DFT results

* InAsO3 [R3m]: a fit to the RPA's screening (on r²SCAN's bands) inverse range of the screening 1.33 Å⁻¹
* Ga4SiO8 [C2/m]: a fit to the RPA's screening (on r²SCAN's bands) inverse range of the screening 1.47 Å⁻¹